Formula, Symmetry, Functional, Remark, Result
monoclinic Hf₂S₃Se, #12, vdW-DF-C09, doubtful, mean electron effective mass 0.45 electron masses
orthorhombic Cs₄Au₂SbP, #38, DD-r²SCANH+SOC, -, theoretical band gap 1.86 eV